DFT-r2SCAN run on Mg2Ir2P (space group #127) finished: Fermi-level DOS projected onto Ir 5d orbitals (per eV per Ir atom) = 0.65, Fermi-level DOS projected onto P 3p orbitals (per eV per P atom) = 0.40
DFT-r2SCAN run on HfNi4Pd (space group #216) finished: average volume per atom = 13 Å^3/atom
r2SCAN+rVV10 run on C14H18Cl4 (space group P21/c) finished: effective mass of electrons = 3.60 mₑ
DFT-HSE06 run on Co2Mn3Cr3O16 (space group #8) finished: theoretical energy gap = 0.1 eV
DFT-r2SCAN run on Ba5Ag2P (space group #15) finished: net spin moment = 0.0 μB per atom
DFT-r2SCAN run on Nb2BC (space group Cmcm) finished: electron occupation of the 4d subshell per niobium atom = 4.0, EF-referenced center of mass of the occupied Nb 4d partial DOS = -3.61 eV, electron occupation of the 2p subshell per boron atom = 2.5, EF-referenced center of mass of the occupied B 2p partial DOS = -4.35 eV, electron occupation of the 2p subshell per carbon atom = 3.2, EF-referenced center of mass of the occupied C 2p partial DOS = -4.51 eV
r2SCAN shifted to the HSE06 gap run on half-Heusler HfNiSi finished: direct optical absorption coefficient α at λ = 589 nm = 36 per μm, ideal solar cell efficiency η (thickness L = 0.5 μm, direct absorption) = 13.3 %
DFT-r2SCAN run on Zr6AgIn5 (space group #65) finished: main component Vzz of the EFG tensor at Ag = -4.95 ×10²¹ V/m², silver electric field gradient (EFG) asymmetry parameter = 0.15
r2SCAN+rVV10 run on CaSn5Br12 (space group C2/m) finished: average volume per atom = 34 Å^3/atom
r2SCAN+rVV10 run on Ba2In2Sb2P (space group P-1) finished: electron occupation of the 5p subshell per barium atom = 6.0, EF-referenced center of mass of the occupied Ba 5p partial DOS = -13.90 eV, electron occupation of the 5s subshell per indium atom = 1.3, EF-referenced center of mass of the occupied In 5s partial DOS = -5.45 eV, electron occupation of the 5p subshell per indium atom = 2.0, electron occupation of the 5s subshell per antimony atom = 1.7
DFT-r2SCAN run on RbLiBeF4 (space group #173) finished: electron effective mass for density of states calculations = 0.61 mₑ, conduction band effective density of states Nc at 300 K = 1.2e+19 cm⁻³, energy offset of the second conduction band from the first = 1.33 eV, hole effective mass mp* = 13 mₑ, DOS effective mass m*_DOS (holes) = 25 mₑ, effective density of states for holes at T = 300 K = 3.1e+21 cm⁻³
DFT-r2SCAN run on Ca3Pd2Ga9 (space group #71) finished: ⟨q_Bader⟩(Ca) = 1.35 e, ⟨q_Bader⟩(Pd) = -0.77 e, ⟨q_Bader⟩(Ga) = -0.28 e